First-principles data

NbCo4Al (F-43m, No. 216), uniaxially strained by +0.75% along [001]; WC; electronic density of states near the Fermi level (within about 0.2 eV): 1.245 states/eV per atom
InAlSb2 (Cmmm); hybrid DFT (HSE06) (remark: doubtful); electronic density of states near the Fermi level (within about 0.2 eV): 0.426 states/eV per atom; mean Fermi speed: 8.272 10⁵ m/s